When the (101) orthorhombic F6FeNaSr surface (space group P212121, no. 19) is calculated with PBEsol (remark: perhaps lowered by a distortion), the surface energy σ is 0.42 J/m².